With DFT-HSE06, we obtain for Mg on Hf's site next to N on O's site in HfZrO4 (Pc) (polar orthorhombic phase, Hf and Zr in alternate (001) planes, charge +2, spin 1/2, on the O site with 2 Hf and 1 Zr at a mean 2.11 Å, about C1 symmetry, nucleus: O with 1 N at 1.34 Å, 1 Mg at 2.09 Å, 1 Zr at 2.39 Å and 1 Hf at 2.89 Å, 1.34 Å from the atom with the most spin) a Fermi contact hyperfine coupling a$_{iso}$ of ¹⁷O of -22.4 MHz, an anisotropic ¹⁷O hyperfine coupling constant b (A∥ = a + 2b) of -36.7 MHz, a ¹⁷O quadrupole coupling constant of -12.3 MHz, an asymmetry of the EFG tensor of 0.38, a spin-up minus spin-down electron count in the atom's Voronoi cell of 0.197 electrons and a s-projected spin magnetization within the atom's PAW sphere of 0.004 electrons.
With DD-PBE0 on HSE06 geometries, we obtain for the ($\mathrm{Cl_{O}}$–$\mathrm{Nb_{Zr}}$) defect complex in m-ZrO$_2$ (charge 0, spin 1, on the O site with 3 Zr at a mean 2.09 Å, about C1 symmetry, nucleus: O with 3 Zr at 2.14 to 2.22 Å and 1 Nb at 2.18 Å, 2.18 Å from the atom with the most spin) a Fermi contact hyperfine coupling a$_{iso}$ of ¹⁷O of -0.23 MHz, an anisotropic ¹⁷O hyperfine coupling constant b (A∥ = a + 2b) of 2.18 MHz, a ¹⁷O quadrupole coupling constant of 0.59 MHz and a spin-up minus spin-down electron count in the atom's Voronoi cell of 0.065 electrons.